Computed values

Within BEEF-vdW, the MgMnSi(100) surface [P4/nmm, #129] (d_slab = 5.7 Å) (remark: doubtful: it includes the strain energy of another functional's geometry) is found to have a surface energy σ of 1.59 J m⁻². The (100) surface of LaScTiIr2 [I-4m2] (8.5 Å film) was studied in vdW-DF (remark: doubtful: it includes the strain energy of another functional's geometry), where its surface energy σ equals 1.48 J m⁻². the Mg4NbRh5(101) surface [P4/mmm, #123] (d_slab = 12.2 Å) was studied in OFR2 (remark: doubtful: it includes the strain energy of another functional's geometry), where its surface energy σ equals 2.03 J m⁻². Within DFT-r2SCAN, the AsCuFr(010) surface [C2/m, #12] (d_slab = 8.3 Å) is found to have a surface energy σ of 0.65 J m⁻². Within DFT-PBEsol, the (100) surface of LaZrSi [P4/nmm] (10.6 Å film) is found to have a surface energy σ of 1.37 J m⁻². the ordered Sc2S2.5Se0.5(010) surface [C2/m, #12] (d_slab = 7.4 Å) was studied in N12-SX (remark: doubtful: it includes the strain energy of another functional's geometry), where its surface energy σ equals 0.66 J m⁻². Within DFT-PBEsol, the Ag7Cu2(10-11) surface [R-3, #148] (d_slab = 8.3 Å) is found to have a surface energy σ of 1.26 J m⁻². Within r2SCAN+SOC, the F3InTl(110) surface [C2/m, #12] (d_slab = 12.5 Å) (remark: doubtful: it includes the strain energy of another functional's geometry) is found to have a surface energy σ of 0.25 J m⁻². Within DFT-PBEsol, the Ni8Ta5(10-11) surface [R-3m, #166] (d_slab = 4.1 Å) is found to have a surface energy σ of 2.70 J m⁻². The (001) surface of SnGeO4 [C2/m] (7.4 Å film) was studied in rigid-ion Morse (force field), where its surface energy σ equals 1.04 J m⁻². Within DFT-PBEsol, the As2Mn3O2Sr2(100) surface [I4/mmm, #139] (d_slab = 7.8 Å) is found to have a surface energy σ of 1.22 J m⁻². the Ba2NiZn(11-20) surface [R3m, #160] (d_slab = 6.5 Å) was studied in WC, where its surface energy σ equals 0.89 J m⁻². Within optB88-vdW, the (11-20) surface of Ga4AlP3As2 [R3m] (3.9 Å film) (remark: doubtful: it includes the strain energy of another functional's geometry) is found to have a surface energy σ of 0.70 J m⁻². the Ca5Ga(110) surface [P4/mmm, #123] (d_slab = 10.6 Å) was studied in PET-MAD-S 1.6 (machine-learned potential), where its surface energy σ equals 0.56 J m⁻². The (110) surface of AuZn4Ga [P4/mmm] (7.3 Å film) was studied in PET-OMat-S (machine-learned potential), where its surface energy σ equals 0.37 J m⁻². Within HISS+SOC, the AlClHgS(11-20) surface [P3m1, #156] (d_slab = 5.4 Å) (remark: doubtful: it includes the strain energy of another functional's geometry) is found to have a surface energy σ of 0.15 J m⁻². Within DFT-r2SCAN, the Ag2MgSrZn2(11-20) surface [P-3m1, #164] (d_slab = 4.5 Å) is found to have a surface energy σ of 0.89 J m⁻². the BiBrCaS2(110) surface [C2/m, #12] (d_slab = 7.7 Å) was studied in DFT-HSE06, where its surface energy σ equals 0.34 J m⁻². the IrZr(001) surface [Cmcm, #63] (d_slab = 6.5 Å) was studied in PET-MAD-S 1.6 (machine-learned potential), where its surface energy σ equals 2.24 J m⁻². The (001) surface of ZnTa2O6 [P42/mnm] (18.3 Å film) was studied in DFT-r2SCAN, where its surface energy σ equals 2.13 J m⁻². the AuIn2SbSn2(11-20) surface [R-3m, #166] (d_slab = 10.7 Å) was studied in TM (remark: doubtful: it includes the strain energy of another functional's geometry), where its surface energy σ equals 0.50 J m⁻². the Mo2Ta3W(110) surface [P4/mmm, #123] (d_slab = 4.5 Å) was studied in DFT-PBEsol, where its surface energy σ equals 3.05 J m⁻². Within DFT-HSE06, the Pb4S3Se2Sn(010) surface [Cm, #8] (d_slab = 8.4 Å) is found to have a surface energy σ of 0.18 J m⁻². Within SevenNet-0 (machine-learned potential), the (110) surface of TiRu3RhAl3 [P4mm] (4.2 Å film) is found to have a surface energy σ of 1.83 J m⁻².